DFT results

| Formula | Symmetry | Functional | Mean distance from the Hf site to its 12 nearest neighbours [Å] |
|---|---|---|---|
| Hf10PbSi | C2/m | r2SCAN meta-GGA | 3.122 |